Within MACE-MPA-0 (machine-learned potential), CaZn4Al2 (I4/mmm) is found to have a lowest Γ-point phonon frequency excluding acoustic modes (imaginary reported as negative) of 75.33 cm⁻¹.

The (101) surface of MgSc2Ge2 (P4/mbm) (12.0 Å film) was studied in PET-OMat-S (machine-learned potential), where its surface energy σ equals 1.4 J/m^2.